According to ωB97M-V/SMD//B3LYP-D4, the second transition state of water attack on the SiGe model cluster SiF₃-Ge(SiH₃)₃ in aqueous solution (Si–Ge cleavage pathway) (3 further explicit waters, in pure water, associative path; at this point: Si-Ge breaks) has a Si-Ge Wiberg bond order (bond to the leaving group) of 0.24, an intrinsic atomic orbital charge on the central Si of 2.02 e and an intrinsic atomic orbital charge on the leaving Ge of -0.58 e.
According to ωB97M-V/SMD//B3LYP-D4, the first intermediate of Si-Ge bond rupture by H2O in Si(GeH₃)(OH)₂-GeH₃ (cluster representation of SiGe) in aqueous solution (2 further explicit waters, in pure water, associative path; at this point: adduct) has a Si-Ge Wiberg bond order (bond to the leaving group) of 0.77, an intrinsic atomic orbital charge on the central Si of 1.24 e and an intrinsic atomic orbital charge on the leaving Ge of 0.01 e.